formula & symmetry & system & theory & result \\
\hline
orthorhombic CdIn$_2$GeN$_4$ & Pmn2$_1$, no. 31 & (120)-oriented surface & r2SCAN meta-GGA & surface formation energy 1.5 J/m^2 \\
orthorhombic W$_2$Si & Fddd, no. 70 & (011)-oriented surface & r²SCAN+rVV10 & surface formation energy 3.1 J/m^2 \\
ZrIrBi & F-43m & (110) surface & r2SCAN meta-GGA & work function φ 4.0 eV \\
tetragonal Ti$_5$Ir$_3$ & P4/mmm, no. 123 & - & r2SCAN meta-GGA & ΔE$_f$ -0.8 eV atom⁻¹ \\